Calculated properties

ZrInCuSe3 (P2_1/m) was studied in r²SCAN, where its mean atoms-in-molecules (AIM) basin volume for Cu equals 13.3 Å³, its mean atoms-in-molecules (AIM) basin volume for In equals 28.0 Å³, its mean atoms-in-molecules (AIM) basin volume for Zr equals 13.5 Å³ and its mean atoms-in-molecules (AIM) basin volume for Se equals 30.4 Å³.